Simulation summary

crystal & symmetry & system & method & remark & result & lab value \\
\hline
Ba3AgUS6 & #167 & (01-12)-oriented surface, outermost layer half a layer of BaAg, subsurface S, from the bulk band edges & r2SCAN+rVV10 & - & ionization potential 3.7 eV & - \\
RbScCr2O8 & #164 & (10-10)-oriented surface, outermost layer O (out of CrO2), subsurface CrO (out of CrO2) and 2 O & r²SCAN & - & energy of filled surface states above the top of the valence band 0.76 eV; mean of the two principal surface stresses (tension positive) 0.0 N/m & - \\
Ba2Si3O8 & #4 & (001)-oriented surface, outermost layer O, subsurface Ba, from the bulk band edges & r²SCAN & - & ionization potential 5.6 eV & - \\
Sr2P4O12·6H2O & #2 & (001)-oriented surface, outermost layer H, subsurface O, H, H and O, from the bulk band edges & r²SCAN & - & CBM depth below vacuum 1.3 eV & - \\
Ag5SbS4 & #36 & (100)-oriented surface, outermost layer S, subsurface 2 Ag & r²SCAN & - & mean of the two principal surface stresses (tension positive) 0.1 N/m & - \\
SrBi2Ta2O9 & #41 & (100)-oriented surface, outermost layer half a layer of O, subsurface SrBi2Ta2O3, from the bulk band edges & r²SCAN & - & CBM depth below vacuum 4.3 eV & SrBi2Ta2O9 (Cmc21): electron affinity 3.4 eV (film, XPS) \\
Ti3SiC2 & P63/mmc & dilute Ga solute & r²SCAN & it replaces Si & solution energy E_sol at solute saturation -0.08 eV; relaxation volume ΔV_rel 2.2 Å³ per solute atom & - \\
Mg3MnNi2 & Fd-3m & (100) surface, ending in half a plane of Mn over 2 Ni & r²SCAN & - & work function φ 4.0 eV & - \\
Cd2ZnSe2S & Cmc21 & Li on Zn's site, in the growth that favours it most & r2SCAN+rVV10 with HSE06 band edges & - & midgap formation energy 0.17 eV & - \\
NaI3O8 & P-4 & Cl on O's site, site 4h at 0.27 0.43 0.79 & r2SCAN with HSE06 band edges & - & (-1/+1) defect level above the top of the valence band 2.69 eV; (-1/+1) defect level below the bottom of the conduction band 1.96 eV & - \\
diamond-cubic Si & - & manganese hopping between interstitial positions, q=+1, unpaired electrons: 4 & HSE06 & - & migration energy Em for 3D transport 0.62 eV & - \\
NaGaH4 & #63 & (001)-oriented surface, outermost layer H, subsurface NaGaH2, from the bulk band edges & HSE06 & - & CBM depth below vacuum 1.4 eV & - \\